First-principles data

ordered Hf0.5Zr0.5As2 (Pmn2_1), (100) facet, 7.3 Å thin film
functional: DFT (PBEsol)
remark: doubtful
density of states N(E) averaged over approximately EF ± 0.2 eV: 0.239 states/eV per atom

inverse perovskite AlCSc3
functional: revTPSS
calculated band gap: 0.00 eV

NiRu (R-3m), (10-10) facet, 3.7 Å thin film
functional: DFT (PBEsol)
mean nearest-neighbour distance: 2.442 Å
slab thickness d between the centres of the outermost atoms: 2.974 Å
minimum atomic pair distance r_min: 2.411 Å

wurtzite MgTe (P63mc), (10-10) surface, 4.0 Å film
functional: DFT (PBEsol)
remark: doubtful: it includes the strain energy of another functional's geometry
surface energy σ: 0.34 J m-2